DFT results

According to DFT (LDA), InGa7Se7S (P3m1) (remark: doubtful: it includes the strain energy of another functional's geometry) has a heat of formation of -0.55 eV/atom.
According to DFT-r2SCAN, MoGa2SbO8 (Cmmm) (remark: not the ground state) has a heat of formation of -1.98 eV/atom.
At the DFT-r2SCAN level, ZrCu8 (I4/mmm) shows a heat of formation of 0.05 eV/atom.
At the DFT-PBEsol level, Al5P2As2Sb (R3m, no. 160) shows a heat of formation of -0.38 eV/atom.